First-principles data

Formula  Method  Remark  Result
Cmcm TiSi2(010) on F-43m BeS(110)  r2SCAN+rVV10  this method failed a lab check: work of separation  work of separation 1.07 J m-2
In(001)/LuMg(100)  r2SCAN+rVV10  -  work of separation 2.34 J m-2; closest atomic contact across the interface 3.07 Å; contact potential difference 0.863 eV
Rb₂PtCl₆(110)/BaSnO₃(110)  r2SCAN+rVV10  -  work of separation 0.302 J m-2; closest atomic contact across the interface 2.68 Å; interface dipole Δ -0.196 eV
Rh(110)/Nb₃Te(110)  r2SCAN+rVV10  -  work of separation 6.30 J m-2; closest atomic contact across the interface 2.51 Å; contact potential difference 1.04 eV
Bi₂Te₃(0001)/tetragonal GeO₂(101)  r2SCAN+rVV10  -  work of separation 0.252 J m-2; closest atomic contact across the interface 3.19 Å; interface dipole Δ -0.189 eV
Sr₃As₄(110)/NaBr(100)  r2SCAN+rVV10  -  work of separation 0.395 J m-2; closest atomic contact across the interface 2.80 Å; interface dipole Δ 0.763 eV
ferroelectric orthorhombic ZrO₂(110)/Bi₁₂GeO₂₀(110)  r2SCAN+rVV10  -  work of separation 1.59 J m-2; closest atomic contact across the interface 2.12 Å; interface dipole Δ 0.263 eV
BaBiO₃(101̄)/Cu₂O(110)  r2SCAN+rVV10  -  work of separation 1.26 J m-2; closest atomic contact across the interface 1.81 Å; interface dipole Δ 0.420 eV
CoPt(001)/AlGaAs₂(001) [zincblende (100)]  r2SCAN+rVV10  this method failed a lab check: work of separation  work of separation 2.17 J m-2
PtCoO₂(0001)/Y₂Si₂O₇(010)  r2SCAN+rVV10  this method failed a lab check: work of separation  work of separation 1.75 J m-2
Fddd Sc2S3(001) on R-3m Sb2Te3(0001)  r2SCAN+rVV10  -  work of separation 0.388 J m-2; closest atomic contact across the interface 3.20 Å; interface dipole Δ 0.312 eV
Ta-ended ε-TaN-structured TaN(0001)/Re(0001) interface  r2SCAN+rVV10  -  work of separation 6.04 J m-2; W_adh (upper limit 2 × metal surface energy) 6.04 J m-2; contact angle 27.9 deg; interface spacing 2.11 Å
MgF₂(110)/BaMg₂P₂(0001)  r2SCAN+rVV10  -  work of separation 0.606 J m-2; closest atomic contact across the interface 1.97 Å; interface dipole Δ 0.324 eV
Pt(111)/KBiS₂(101̄4)  r2SCAN+rVV10  this method failed a lab check: work of separation  work of separation 1.55 J m-2
Fm-3m Mg2Ge(110) on F-43m CdSe(110)  r2SCAN+rVV10  -  work of separation 1.43 J m-2; closest atomic contact across the interface 2.62 Å; interface dipole Δ -0.346 eV
RbGeI₃(110)/WSe₂(0001)  r2SCAN+rVV10  -  work of separation 0.158 J m-2; closest atomic contact across the interface 3.66 Å; interface dipole Δ -0.0763 eV
PdTe(0001)/CaAgAs(101̄0)  r2SCAN+rVV10  this method failed a lab check: work of separation  work of separation 1.94 J m-2
VIr₃(111)/hexagonal MoS₂(0001)  r2SCAN+rVV10  this method failed a lab check: work of separation  work of separation 1.63 J m-2
TiSi₂(010) [Cmcm]/MnPd(001)  r2SCAN+rVV10  -  work of separation 3.19 J m-2; closest atomic contact across the interface 2.43 Å; contact potential difference 0.861 eV
CoSi(100)/Ba₂PdF₆(100)  r2SCAN+rVV10  this method failed a lab check: work of separation  work of separation 1.04 J m-2
TiSe(101̄0)/Ru(0001), fit 2  r2SCAN+rVV10  -  work of separation 2.84 J m-2; closest atomic contact across the interface 2.32 Å; contact potential difference -1.15 eV
LaS(100)/WSi₂(001)  r2SCAN+rVV10  -  work of separation 1.93 J m-2; closest atomic contact across the interface 2.87 Å; contact potential difference -2.56 eV
tetragonal GeO₂(100)/Ba₂ZrO₄(001)  r2SCAN+rVV10  -  work of separation 0.490 J m-2; closest atomic contact across the interface 2.95 Å; interface dipole Δ 1.94 eV
I4/mcm TiSb2(110) on Fm-3m Al(111)  r2SCAN+rVV10  -  work of separation 1.78 J m-2; closest atomic contact across the interface 2.71 Å; contact potential difference 0.496 eV
YI₃(0001)/Ag₃AsS₄(010)  r2SCAN+rVV10  -  work of separation 0.210 J m-2; closest atomic contact across the interface 3.63 Å; interface dipole Δ -0.216 eV
R-3m GeSb2Te4(0001) on P63/mmc WSe2(0001)  r2SCAN+rVV10  -  work of separation 0.270 J m-2; closest atomic contact across the interface 3.69 Å; interface dipole Δ 0.0208 eV
Co₂MnSn(111)/TiSi₂(010) [Fddd]  r2SCAN+rVV10  -  work of separation 4.81 J m-2; closest atomic contact across the interface 2.13 Å; contact potential difference -0.222 eV
F-43m AlAs(110) on Pca21 Bi2MoO6(100)  r2SCAN+rVV10  -  work of separation 1.40 J m-2; closest atomic contact across the interface 1.79 Å; interface dipole Δ 0.441 eV
TiTe₂(0001)/TiSi(001)  r2SCAN+rVV10  -  work of separation 1.07 J m-2; closest atomic contact across the interface 2.61 Å; contact potential difference 0.930 eV
K₂SO₄(100)/Bi₂Se₃(0001)  r2SCAN+rVV10  -  work of separation 0.153 J m-2; closest atomic contact across the interface 3.27 Å; interface dipole Δ -0.0979 eV
P-62m Pd2Ge(10-11) on Fm-3m CaO(100)  r2SCAN+rVV10  this method failed a lab check: work of separation  work of separation 1.19 J m-2
ScVO₄(101)/GaAs(110)  r2SCAN+rVV10  -  work of separation 0.420 J m-2; closest atomic contact across the interface 2.05 Å; interface dipole Δ -0.913 eV